## amorphous In-Ga-Zn oxide (In:Ga:Zn = 3:2:1), O atom (bonded to 4 In; 3.15 Å from the defect) at an O vacancy holding one H (charge +1; as H on metal; the missing O was bonded to 3 In; nearest metals In at 2.0 Å, In at 2.5 Å, In at 3.2 Å, In at 3.3 Å and Ga at 3.5 Å)
r2SCAN meta-GGA results
remark: such values missed their lab check; a learned potential made the glass; the sign means little, as η is near 1
C_Q(¹⁷O): -1.74 MHz
electric-field-gradient (EFG) asymmetry η: 0.99

## amorphous In-Ga-Zn oxide (In:Ga:Zn = 1:2:1), O atom (bonded to 1 In and 2 Ga; 1.59 Å from the defect) at interstitial H (charge +1; as a hydroxyl; nearest metals Zn at 2.3 Å, In at 2.4 Å, Ga at 2.6 Å, In at 2.6 Å and Ga at 2.8 Å)
LAK on r2SCAN geometries results
remark: such values missed their lab check; a learned potential made the glass
C_Q(¹⁷O): 3.57 MHz

## non-crystalline In–Ga–Zn oxide with [In]:[Ga]:[Zn] = 2:3:1, O atom (bonded to 2 Ga and 1 Zn; 2.65 Å from the defect) at an O vacancy (charge +2; the missing O was bonded to 1 In, 2 Ga and 1 Zn; nearest metals Zn at 2.2 Å, Ga at 2.3 Å, Ga at 2.3 Å, In at 2.5 Å and Ga at 3.3 Å)
LAK on r2SCAN geometries results
remark: such values missed their lab check; a learned potential made the glass; includes a lasting rearrangement of the glass
C_Q(¹⁷O): 4.81 MHz

## amorphous In-Ga-O with In:Ga = 1:5, O atom (bonded to 1 In and 2 Ga at 1.82 to 2.16 Å), defect-free, melt-quenched sample 7
r2SCAN with semicore states results
remark: such values missed their lab check; a learned potential made the glass
C_Q(¹⁷O): 5.76 MHz